Formula; Case; Functional; Remark; Result
amorphous In-Ga oxide (In:Ga = 1:2); "O atom (bonded to 1 In and 2 Ga; 2.50 Å from the defect) at interstitial H (charge -1; as H on metal; nearest metals In at 1.8 Å, Ga at 2.3 Å, Ga at 2.5 Å, In at 3.0 Å and In at 3.1 Å)"; r²SCAN; "not checked against measurements; a learned potential made the glass; usually not the lowest form at this charge; without the cell's charged background, about 0.2 eV higher per unit of positive charge; with the core hole its sign may differ"; "O 1s binding energy shift in the initial-state approximation, relative to the O mean in the pristine film 0.43 eV; defect-induced initial-state shift in the O 1s binding energy of the same atom -0.17 eV"
amorphous Ga-Zn oxide (Ga:Zn = 1:2); "O atom (bonded to 1 Ga and 2 Zn; 3.54 Å from the defect) at interstitial H (charge -1; as a hydroxyl; nearest metals Ga at 2.4 Å, Ga at 2.6 Å, Zn at 2.6 Å, Zn at 2.8 Å and Zn at 3.0 Å)"; r²SCAN; "not checked against measurements; a learned potential made the glass; metals trap two of the electrons, and in HSE06 such forms are almost never as stable as charge +1; without the cell's charged background, about 0.2 eV higher per unit of positive charge; with the core hole its sign may differ"; "O 1s binding energy shift in the initial-state approximation, relative to the O mean in the pristine film -0.29 eV; defect-induced initial-state shift in the O 1s binding energy of the same atom 0.03 eV"
amorphous phase of In-Ga-Zn-O with 3:1:1 cation stoichiometry; "O atom (bonded to 2 In and 2 Zn; 3.60 Å from the defect) at interstitial H (charge -1; as a hydroxyl; nearest metals Zn at 2.4 Å, In at 2.6 Å, Ga at 2.6 Å, In at 2.7 Å and In at 2.9 Å)"; r²SCAN; "not checked against measurements; a learned potential made the glass; metals trap two of the electrons, and in HSE06 such forms are almost never as stable as charge +1; includes a lasting rearrangement of the glass; without the cell's charged background, about 0.2 eV higher per unit of positive charge; with the core hole its sign may differ"; "O 1s binding energy shift in the initial-state approximation, relative to the O mean in the pristine film -0.05 eV; defect-induced initial-state shift in the O 1s binding energy of the same atom 0.34 eV"
amorphous phase of In-Ga-Zn-O with 1:2:1 cation stoichiometry; "O atom (bonded to 2 In, 1 Ga and 1 Zn; 3.20 Å from the defect) at an O vacancy holding two H (charge +2; as one H on metal and a hydroxyl; the missing O was bonded to 1 In, 1 Ga and 1 Zn; nearest metals Zn at 1.9 Å, Ga at 2.1 Å, In at 2.9 Å, Ga at 3.3 Å and Ga at 3.3 Å)"; r²SCAN; "not checked against measurements; a learned potential made the glass; without the cell's charged background, about 0.2 eV higher per unit of positive charge; with the core hole its sign may differ"; "O 1s binding energy shift in the initial-state approximation, relative to the O mean in the pristine film 0.03 eV; defect-induced initial-state shift in the O 1s binding energy of the same atom 0.16 eV"
amorphous phase of In-Ga-Zn-O with 2:1:2 cation stoichiometry; "O atom (bonded to 2 In and 1 Zn; 3.31 Å from the defect) at interstitial H (charge +1; as a hydroxyl; nearest metals In at 2.5 Å, In at 2.5 Å, In at 2.7 Å, Zn at 3.0 Å and In at 3.3 Å)"; r²SCAN; "not checked against measurements; a learned potential made the glass; without the cell's charged background, about 0.2 eV higher per unit of positive charge; with the core hole its sign may differ"; "O 1s binding energy shift in the initial-state approximation, relative to the O mean in the pristine film -0.57 eV; defect-induced initial-state shift in the O 1s binding energy of the same atom 0.10 eV"
indium gallium oxide (amorphous, 1 In per 5 Ga); "O atom (bonded to 2 In and 1 Ga; 3.91 Å from the defect) at an O vacancy (charge 0; the missing O was bonded to 3 Ga; nearest metals Ga at 1.5 Å, Ga at 2.0 Å, Ga at 2.1 Å, In at 3.5 Å and Ga at 3.7 Å)"; r²SCAN; "not checked against measurements; a learned potential made the glass; with the core hole its sign may differ"; "O 1s binding energy shift in the initial-state approximation, relative to the O mean in the pristine film -0.53 eV; defect-induced initial-state shift in the O 1s binding energy of the same atom 0.12 eV"
indium zinc oxide (amorphous, 2 In per 1 Zn); "O atom (bonded to 2 In and 2 Zn; 3.19 Å from the defect) at interstitial H (charge -1; as H on metal; nearest metals In at 1.8 Å, In at 1.9 Å, In at 3.0 Å, In at 3.4 Å and Zn at 3.7 Å)"; r²SCAN; "not checked against measurements; a learned potential made the glass; usually not the lowest form at this charge; includes a lasting rearrangement of the glass; without the cell's charged background, about 0.2 eV higher per unit of positive charge; with the core hole its sign may differ"; "O 1s binding energy shift in the initial-state approximation, relative to the O mean in the pristine film 0.48 eV; defect-induced initial-state shift in the O 1s binding energy of the same atom 0.34 eV"
indium gallium oxide (amorphous, 2 In per 1 Ga); "O atom (of a hydroxyl; neighbours Ga at 1.87 Å (which has 5 O), In at 2.16 Å (6 O); H at 0.994 Å; 0.99 Å from the defect) at interstitial H (charge -1; as a hydroxyl; nearest metals Ga at 2.4 Å, In at 2.6 Å, Ga at 2.8 Å, In at 3.0 Å and In at 3.1 Å)"; r²SCAN; "not checked against measurements; a learned potential made the glass; metals trap two of the electrons, and in HSE06 such forms are almost never as stable as charge +1; without the cell's charged background, about 0.2 eV higher per unit of positive charge; with the core hole its sign may differ"; "O 1s binding energy shift in the initial-state approximation, relative to the O mean in the pristine film 0.36 eV; defect-induced initial-state shift in the O 1s binding energy of the same atom 0.70 eV"
gallium zinc oxide (amorphous, 1 Ga per 5 Zn); "O atom (bonded to 1 Ga and 2 Zn; 2.98 Å from the defect) at interstitial H (charge -1; as a hydroxyl; nearest metals Ga at 2.2 Å, Ga at 2.5 Å, Zn at 2.6 Å, Zn at 2.6 Å and Zn at 2.9 Å)"; r²SCAN; "not checked against measurements; a learned potential made the glass; it may ionize in a larger cell; metals trap two of the electrons, and in HSE06 such forms are almost never as stable as charge +1; without the cell's charged background, about 0.2 eV higher per unit of positive charge; with the core hole its sign may differ"; "O 1s binding energy shift in the initial-state approximation, relative to the O mean in the pristine film -0.17 eV; defect-induced initial-state shift in the O 1s binding energy of the same atom -0.04 eV"
indium gallium oxide (amorphous, 1 In per 1 Ga); "O atom (bonded to 2 In and 1 Ga; 2.77 Å from the defect) at an O vacancy holding one H (charge +1; as H on metal; the missing O was bonded to 1 In and 2 Ga; nearest metals Ga at 1.6 Å, In at 2.1 Å, Ga at 2.1 Å, In at 3.5 Å and Ga at 3.7 Å)"; r²SCAN; "not checked against measurements; a learned potential made the glass; without the cell's charged background, about 0.2 eV higher per unit of positive charge; with the core hole its sign may differ"; "O 1s binding energy shift in the initial-state approximation, relative to the O mean in the pristine film -0.33 eV; defect-induced initial-state shift in the O 1s binding energy of the same atom 0.15 eV"
amorphous phase of In-Ga-Zn-O with 2:3:1 cation stoichiometry; "O atom (bonded to 1 In and 2 Ga; 3.50 Å from the defect) at an O vacancy holding one H (charge +1; as H on metal; the missing O was bonded to 2 Ga and 1 Zn; nearest metals Ga at 1.7 Å, Ga at 1.7 Å, Zn at 2.6 Å, Ga at 3.5 Å and Zn at 3.5 Å)"; r²SCAN; "not checked against measurements; a learned potential made the glass; includes a lasting rearrangement of the glass; without the cell's charged background, about 0.2 eV higher per unit of positive charge; with the core hole its sign may differ"; "O 1s binding energy shift in the initial-state approximation, relative to the O mean in the pristine film -0.17 eV; defect-induced initial-state shift in the O 1s binding energy of the same atom 0.06 eV"
amorphous Ga-Zn oxide (Ga:Zn = 2:1); "O atom (bonded to 2 Ga and 1 Zn; to 2 Ga without the defect; 3.46 Å from the defect) at an O vacancy holding one H (charge -1; as H on metal; the missing O was bonded to 2 Ga and 1 Zn; nearest metals Ga at 1.8 Å, Ga at 1.9 Å, Ga at 3.1 Å, Ga at 3.1 Å and Zn at 3.3 Å)"; r²SCAN; "not checked against measurements; a learned potential made the glass; metals trap two of the electrons; without the cell's charged background, about 0.2 eV higher per unit of positive charge; with the core hole its sign may differ"; "O 1s binding energy shift in the initial-state approximation, relative to the O mean in the pristine film 0.03 eV; defect-induced initial-state shift in the O 1s binding energy of the same atom 0.34 eV"
indium zinc oxide (amorphous, 5 In per 1 Zn); "O atom (bonded to 3 In and 1 Zn; 3.17 Å from the defect) at an O vacancy holding one H (charge -1; as H on metal; the missing O was bonded to 3 In; nearest metals In at 1.7 Å, In at 2.0 Å, In at 2.3 Å, In at 2.9 Å and Zn at 3.4 Å)"; r²SCAN; "not checked against measurements; a learned potential made the glass; the structure isn't a minimum in HSE06; it may ionize in a larger cell; metals trap two of the electrons, and in HSE06 such forms are almost never as stable as charge +1; without the cell's charged background, about 0.2 eV higher per unit of positive charge; with the core hole its sign may differ"; "O 1s binding energy shift in the initial-state approximation, relative to the O mean in the pristine film -0.22 eV; defect-induced initial-state shift in the O 1s binding energy of the same atom -0.28 eV"
indium zinc oxide (amorphous, 1 In per 1 Zn); "O atom (bonded to 3 In and 1 Zn; 3.26 Å from the defect) at interstitial H (charge +1; as a hydroxyl; nearest metals Zn at 2.2 Å, In at 2.6 Å, In at 2.7 Å, In at 2.7 Å and In at 2.9 Å)"; r²SCAN; "not checked against measurements; a learned potential made the glass; without the cell's charged background, about 0.2 eV higher per unit of positive charge; with the core hole its sign may differ"; "O 1s binding energy shift in the initial-state approximation, relative to the O mean in the pristine film 0.16 eV; defect-induced initial-state shift in the O 1s binding energy of the same atom 0.02 eV"
amorphous In-Ga-Zn oxide (In:Ga:Zn = 3:1:2); "O atom (bonded to 1 In, 1 Ga and 2 Zn; 2.97 Å from the defect) at interstitial H (charge +1; as a hydroxyl; nearest metals Zn at 2.3 Å, Zn at 2.5 Å, Zn at 2.8 Å, Ga at 3.1 Å and Zn at 3.1 Å)"; r²SCAN; "not checked against measurements; a learned potential made the glass; without the cell's charged background, about 0.2 eV higher per unit of positive charge; with the core hole its sign may differ"; "O 1s binding energy shift in the initial-state approximation, relative to the O mean in the pristine film 0.39 eV; defect-induced initial-state shift in the O 1s binding energy of the same atom -0.19 eV"
gallium zinc oxide (amorphous, 5 Ga per 1 Zn); O atom (neighbours Zn at 1.89 Å (which has 3 O), Ga at 1.91 Å (5 O), Ga at 1.94 Å (6 O)), undefected host, quenched structure no. 6; r²SCAN; "not checked against measurements; a learned potential made the glass"; O 1s binding energy shift in the initial-state approximation, relative to the O mean in the pristine film -1.05 eV
indium gallium oxide (amorphous, 3 In per 1 Ga); "O atom (bonded to 2 In and 1 Ga; 3.03 Å from the defect) at an O vacancy (charge 0; the missing O was bonded to 3 In; nearest metals In at 1.6 Å, In at 2.2 Å, In at 2.6 Å, In at 2.8 Å and Ga at 3.0 Å)"; r²SCAN; "not checked against measurements; a learned potential made the glass; with the core hole its sign may differ"; "O 1s binding energy shift in the initial-state approximation, relative to the O mean in the pristine film 0.27 eV; defect-induced initial-state shift in the O 1s binding energy of the same atom 0.17 eV"
amorphous phase of In-Ga-Zn-O with 1:1:4 cation stoichiometry; "O atom (bonded to 1 Ga and 3 Zn; 2.44 Å from the defect) at an O vacancy holding one H (charge +1; as H on metal; the missing O was bonded to 2 In and 2 Zn; nearest metals In at 1.9 Å, Zn at 2.0 Å, Zn at 2.2 Å, In at 3.0 Å and Ga at 3.0 Å)"; r²SCAN; "not checked against measurements; a learned potential made the glass; without the cell's charged background, about 0.2 eV higher per unit of positive charge; with the core hole its sign may differ"; "O 1s binding energy shift in the initial-state approximation, relative to the O mean in the pristine film 0.82 eV; defect-induced initial-state shift in the O 1s binding energy of the same atom 0.89 eV"
amorphous form of Ga2O3; "O atom (bonded to 3 Ga; 2.83 Å from the defect) at an O vacancy holding one H (charge +1; as H on metal; the missing O was bonded to 3 Ga; nearest metals Ga at 1.7 Å, Ga at 2.1 Å, Ga at 2.3 Å, Ga at 3.3 Å and Ga at 3.3 Å)"; r²SCAN; "not checked against measurements; a learned potential made the glass; without the cell's charged background, about 0.2 eV higher per unit of positive charge; with the core hole its sign may differ"; "O 1s binding energy shift in the initial-state approximation, relative to the O mean in the pristine film 0.05 eV; defect-induced initial-state shift in the O 1s binding energy of the same atom -0.29 eV"
amorphous phase of In-Ga-Zn-O with 2:1:3 cation stoichiometry; "O atom (bonded to 3 In and 1 Zn; 1.81 Å from the defect) at interstitial H (charge -1; as a hydroxyl; nearest metals Zn at 2.3 Å, Zn at 2.4 Å, Zn at 2.5 Å, Zn at 2.6 Å and In at 2.8 Å)"; r²SCAN; "not checked against measurements; a learned potential made the glass; metals trap two of the electrons, and in HSE06 such forms are almost never as stable as charge +1; includes a lasting rearrangement of the glass; without the cell's charged background, about 0.2 eV higher per unit of positive charge; with the core hole its sign may differ"; "O 1s binding energy shift in the initial-state approximation, relative to the O mean in the pristine film 0.01 eV; defect-induced initial-state shift in the O 1s binding energy of the same atom 0.17 eV"
amorphous phase of In-Ga-Zn-O with 3:2:1 cation stoichiometry; "O atom (bonded to 4 In; 3.46 Å from the defect) at an O vacancy (charge +2; the missing O was bonded to 4 In; nearest metals In at 2.2 Å, In at 2.4 Å, In at 2.5 Å, In at 2.5 Å and In at 3.0 Å)"; r²SCAN; "not checked against measurements; a learned potential made the glass; without the cell's charged background, about 0.2 eV higher per unit of positive charge; with the core hole its sign may differ"; "O 1s binding energy shift in the initial-state approximation, relative to the O mean in the pristine film -0.01 eV; defect-induced initial-state shift in the O 1s binding energy of the same atom 0.20 eV"
amorphous form of InGaZnO4; "O atom (bonded to 3 In and 1 Ga; to 2 In and 1 Ga without the defect; 3.54 Å from the defect) at an O vacancy holding two H (charge 0; as one H on metal and a hydroxyl; the missing O was bonded to 3 In; nearest metals In at 2.0 Å, In at 2.2 Å, In at 2.3 Å, Zn at 3.0 Å and In at 3.2 Å)"; r²SCAN; "not checked against measurements; a learned potential made the glass; includes a lasting rearrangement of the glass; with the core hole its sign may differ"; "O 1s binding energy shift in the initial-state approximation, relative to the O mean in the pristine film 0.59 eV; defect-induced initial-state shift in the O 1s binding energy of the same atom 0.57 eV"
amorphous In-Ga-Zn oxide (In:Ga:Zn = 5:1:6); "O atom (bonded to 2 In and 1 Zn; to 2 In and 2 Zn without the defect; 1.51 Å from the defect) at interstitial H (charge -1; as a hydroxyl; nearest metals Zn at 2.2 Å, Zn at 2.4 Å, In at 2.5 Å, Zn at 2.7 Å and In at 2.7 Å)"; r²SCAN; "not checked against measurements; a learned potential made the glass; it may ionize in a larger cell; metals trap two of the electrons, and in HSE06 such forms are almost never as stable as charge +1; without the cell's charged background, about 0.2 eV higher per unit of positive charge; with the core hole its sign may differ"; "O 1s binding energy shift in the initial-state approximation, relative to the O mean in the pristine film 0.26 eV; defect-induced initial-state shift in the O 1s binding energy of the same atom 0.18 eV"
indium zinc oxide (amorphous, 1 In per 3 Zn); "O atom (bonded to 4 Zn; 2.69 Å from the defect) at an O vacancy holding two H (charge 0; as two H on metals; the missing O was bonded to 4 Zn; nearest metals Zn at 1.7 Å, Zn at 2.0 Å, Zn at 2.5 Å, Zn at 3.1 Å and Zn at 3.4 Å)"; r²SCAN; "not checked against measurements; a learned potential made the glass; includes a lasting rearrangement of the glass; with the core hole its sign may differ"; "O 1s binding energy shift in the initial-state approximation, relative to the O mean in the pristine film -0.11 eV; defect-induced initial-state shift in the O 1s binding energy of the same atom 0.08 eV"